Simulation summary

compound & space group & functional & surface energy per unit area [J/m²] \\
\hline
tetragonal SiZr₂(001) surface & I4/mcm & r2SCAN & 2.1 \\